Computed values

r2SCAN+rVV10 predicts that C₁₃H₂₃BN₂ in P2₁ has a stiffness matrix element C44 of 5.6 GPa, a stiffness matrix element C55 of 7.7 GPa, a stiffness matrix element C66 of 4.5 GPa, a stiffness matrix element C15 of -1.5 GPa, a stiffness matrix element C25 of -0.8 GPa and a stiffness matrix element C35 of 0.1 GPa. r2SCAN meta-GGA gives FeTi₂B₂ in P4/mbm a stiffness matrix element C11 of 471 GPa, a stiffness matrix element C12 of 100 GPa, a stiffness matrix element C13 of 120 GPa, a stiffness matrix element C33 of 392 GPa, a stiffness matrix element C44 of 217 GPa and a stiffness matrix element C66 of 203 GPa. r2SCAN+rVV10 gives KNaSe in Pnma a stiffness matrix element C44 of 20.2 GPa, a stiffness matrix element C55 of 14.7 GPa and a stiffness matrix element C66 of 17.6 GPa. r2SCAN meta-GGA predicts that Au2TaAl in P4mm has a stiffness matrix element C11 of 261 GPa, a stiffness matrix element C12 of 114 GPa, a stiffness matrix element C13 of 136 GPa, a stiffness matrix element C33 of 203 GPa, a stiffness matrix element C44 of 59.3 GPa and a stiffness matrix element C66 of 37.9 GPa. r2SCAN meta-GGA gives Ta2Ni7 in C2/m a stiffness matrix element C11 of 438 GPa, a stiffness matrix element C12 of 176 GPa, a stiffness matrix element C13 of 136 GPa, a stiffness matrix element C22 of 407 GPa, a stiffness matrix element C23 of 168 GPa and a stiffness matrix element C33 of 444 GPa. r2SCAN meta-GGA gives Ta₆O in C2/m a stiffness matrix element C44 of 91.1 GPa, a stiffness matrix element C55 of 84.0 GPa, a stiffness matrix element C66 of 92.2 GPa, a stiffness matrix element C15 of -13.4 GPa, a stiffness matrix element C25 of -8.5 GPa and a stiffness matrix element C35 of -10.7 GPa. r2SCAN meta-GGA predicts that Nb₂ZrAs in Cmcm has a stiffness matrix element C44 of 90.0 GPa, a stiffness matrix element C55 of 99.6 GPa and a stiffness matrix element C66 of 81.9 GPa. r2SCAN meta-GGA gives BaLa3Ag4 in P4/mmm a stiffness matrix element C11 of 71.1 GPa, a stiffness matrix element C12 of 30.2 GPa, a stiffness matrix element C13 of 35.2 GPa, a stiffness matrix element C33 of 70.5 GPa, a stiffness matrix element C44 of 17.6 GPa and a stiffness matrix element C66 of 12.9 GPa.